DFT results

[PET-OMAD-S+D3(BJ) (machine-learned potential)] In4Se3S (P3m1): heat of formation = -0.46 eV/atom
[HSE06@PBE] ordered AlAs0.875Sb0.125 (#6), +1% (001) biaxial strain: computed VBM–CBM gap = 1.90 eV